GeSi (#186) by DFT-r2SCAN → density 3.93 g cm⁻³, energy above the convex hull of competing phases 19 meV per atom, E$_{coh}$ per atom 4.25 eV per atom
RbTaO$_4$H$_2$ (#157) by DFT-r2SCAN → density 5.65 g cm⁻³, E$_{coh}$ per atom 5.26 eV per atom